Within mTASK, Cd2InNaSSe3 [Cm] is found to have a conduction-band effective mass of 0.26 m_0.

Within DFT-PBEsol, Br4Cl2CsNaTe [C2] is found to have a conduction-band effective mass of 1.61 m_0.

YScSb2O8 [I-4m2] was studied in HISS, where its conduction-band effective mass equals 0.47 m_0.

Within DFT-PBEsol, RbAgTe [P63/mmc] is found to have a conduction-band effective mass of 0.06 m_0.

SrGeCl6 [Fm-3m] was studied in HISS, where its conduction-band effective mass equals 0.47 m_0.

Within DFT-HSE06, Ge2SeSnTe2 [P3m1] is found to have a conduction-band effective mass of 0.23 m_0.

Within DFT-r2SCAN, Ga3AlP3Sb [R3m] is found to have a conduction-band effective mass of 0.18 m_0.

Within DFT-r2SCAN, Cd3PbS6Sn2 [Pm] (remark: doubtful: the gap is so narrow that the bands may be inverted) is found to have a conduction-band effective mass of 0.31 m_0.